{"formula": "Cu3Au-type TiZn3", "xc": "optB86b-vdW", "remark": "doubtful: it includes the strain energy of another functional's geometry", "E_form [eV per atom]": -0.20}
{"formula": "spinel MgIn2O4", "sg": "Fd-3m", "xc": "GGA-PBEsol", "E_form [eV per atom]": -2.05}